{"compound": "a free-standing (001) film of 6 cation layers cut from polar orthorhombic (Pca21) HfO2", "system": "polar axis c, 1×2 cell, with 2 × (OH⁻ added on the positive face and H⁺ added on the negative face), doped with 1 Ca for Hf and 1 O vacancy per 52 Å² cell, dopants in the outermost cation layer at the polarization's negative face", "method": "one-shot HSE06 on r2SCAN+rVV10 orbitals and geometries", "remark": "the same calculation in r2SCAN+rVV10 missed its lab check", "segregation energy from the film's middle (negative if favorable) [eV per Ca]": -0.762}